First-principles data

compound, symmetry, case, functional, remark, result
FePdSi4, R-3m, "neutral Fe vacancy, 24-atom cell", WC, -, D(E) averaged from about 0.4 eV below to about 0.4 eV above EF 0.372 states/eV per atom
ordered Ga0.125Al0.875, No. 65, "neutral Al vacancy (next to 11 Al and 1 Ga), supercell size: 32 atoms", DFT-PBE, -, D(E) averaged from about 0.4 eV below to about 0.4 eV above EF 0.400 states/eV per atom
InFeO3, No. 194, "neutral Fe antisite on the In site, supercell size: 30 atoms", rSCAN, -, D(E) averaged from about 0.4 eV below to about 0.4 eV above EF 0.292 states/eV per atom; spin polarisation of the electronic states near the Fermi level 2.28 %; cell spin magnetic moment 33.25 μB; max. atomic spin moment ms 4.079 μB
ordered Ta1.5Nb0.5C, No. 10, "B-for-C substitution (site 2 of 4), with 12.5% boron", DFT-r2SCAN, -, D(E) averaged from about 0.4 eV below to about 0.4 eV above EF 0.299 states/eV per atom
TaNbTiSi6, No. 3, -, DFT-r2SCAN, -, D(E) averaged from about 0.4 eV below to about 0.4 eV above EF 0.266 states/eV per atom
NiCo2Si6, No. 71, -, DFT-PBE, -, D(E) averaged from about 0.4 eV below to about 0.4 eV above EF 0.231 states/eV per atom
molybdenum ditelluride, -, two-dimensional crystal, DFT-PBE, -, D(E) averaged from about 0.4 eV below to about 0.4 eV above EF 0.302 states/eV per atom
In2MnFeO6, No. 187, "Sn-for-In substitution, with 25% tin", DFT-r2SCAN, not the ground state, D(E) averaged from about 0.4 eV below to about 0.4 eV above EF 0.168 states/eV per atom; spin polarisation of the electronic states near the Fermi level -31.26 %; cell spin magnetic moment 17.31 μB; max. atomic spin moment ms 3.788 μB
FeCoPd2, Pmmm, -, DFT-r2SCAN, -, D(E) averaged from about 0.4 eV below to about 0.4 eV above EF 0.687 states/eV per atom; spin polarisation of the electronic states near the Fermi level -65.08 %; max. atomic spin moment ms 3.332 μB
pyrite-type nickel disulfide, -, -, DFT-PBE, -, D(E) averaged from about 0.4 eV below to about 0.4 eV above EF 0.729 states/eV per atom
Nb3VN4, No. 187, "C-for-N substitution (next to 6 Nb), with 25% carbon", WC, -, D(E) averaged from about 0.4 eV below to about 0.4 eV above EF 0.372 states/eV per atom
rutile vanadium dioxide, No. 136, "N-for-O substitution, 1 out of 16", DFT-PBE, -, D(E) averaged from about 0.4 eV below to about 0.4 eV above EF 0.696 states/eV per atom